Calculated properties

amorphous In-Ga-Zn oxide (In:Ga:Zn = 1:3:2), Zn atom (neighbours O at 1.86 and 1.89 Å; nearest metal Ga at 2.79 Å; 1.39 Å from the defect) at an O vacancy with one H 3.9 Å away (charge 0; as H on metal; the missing O was bonded to 2 Ga and 1 Zn; the metals nearest to the vacant site are Zn at 1.4 Å, Ga at 1.9 Å, Ga at 2.3 Å, Zn at 3.1 Å and Zn at 3.7 Å) / LAK on r²SCAN geometries (remark: not checked against measurements; a learned potential made the glass; the isotropic part lacks core polarization; this form is never the stable one in HSE06) / isotropic ⁶⁷Zn hyperfine coupling: 171 MHz / principal ⁶⁷Zn hyperfine value (smallest in size): 157 MHz / principal ⁶⁷Zn hyperfine value (middle in size): 165 MHz / principal ⁶⁷Zn hyperfine value (largest in size): 191 MHz
a-InGaZnO (In:Ga:Zn = 1:1:4), Zn atom (neighbours O at 1.88, 1.92 and 2.03 Å; nearest metal Zn at 2.64 Å; 1.77 Å from the defect) at an O vacancy with one H 2.3 Å away (charge 0; as H on metal; the missing O was bonded to 1 In and 3 Zn; the metals nearest to the vacant site are Zn at 1.7 Å, Zn at 1.8 Å, Zn at 1.8 Å, In at 2.3 Å and Ga at 3.6 Å) / LAK on r²SCAN geometries (remark: not checked against measurements; a learned potential made the glass; it may ionize in a larger cell; the isotropic part lacks core polarization; this form is never the stable one in HSE06) / isotropic ⁶⁷Zn hyperfine coupling: 120 MHz / principal ⁶⁷Zn hyperfine value (smallest in size): 108 MHz / principal ⁶⁷Zn hyperfine value (middle in size): 113 MHz / principal ⁶⁷Zn hyperfine value (largest in size): 140 MHz